DFT results

Compound	Symmetry	System	Theory	ΔEf [eV/atom]
Li2CdTi3O8	No. 166	-	r2SCAN	-2.8
AgFe2O4	P-1	-	r2SCAN	-1.2
CdNi(CN)2	P31m	-	r2SCAN	0.3
NiZrCl6	R-3	-	r²SCAN+U	-1.6
TlAlF4	No. 123	-	r2SCAN	-3.3
RhTeBr	P3m1	-	r²SCAN+rVV10	-0.5
ZrCr2H4	No. 88	-	r2SCAN	-0.2
KPt2InS6	No. 12	-	r2SCAN	-0.7
Ba2LaCuZrO7	No. 107	-	r2SCAN	-2.9
(PH4)(PF3)2(PO2F2)	No. 5	-	r²SCAN+rVV10	-1.9
Ba2Mn2CuAlP4	Pccm	-	r2SCAN	-1.0
SbO2F	No. 12	-	r²SCAN+rVV10	-1.7
CsAs3O4Cl2	No. 1	-	r²SCANh	-1.4
La2Fe5Ni12	No. 155	-	r2SCAN	-0.1
AgCo3CrSe5	R3m	-	r2SCAN	-0.4
Hg2P2Se6	No. 163	-	r²SCAN+rVV10	-0.2
AgSe2Br6	No. 2	-	r²SCAN+rVV10	-0.2
Li2ZrAu	F-43m	-	r2SCAN	-0.2
MnVO4	No. 12	-	r²SCAN+U+rVV10	-2.2
PbFCl-type BaClF	-	-	HSE06	-3.5
Li5Cu9S9	No. 160	without spin polarization	r2SCAN	-0.7
Ca2IrC2	Pnma	-	r2SCAN	-0.2
Pb5Ti2O9	No. 44	-	r²SCAN+rVV10	-2.0
Li3Mn2Fe3O8	No. 166	-	r²SCAN+U	-1.9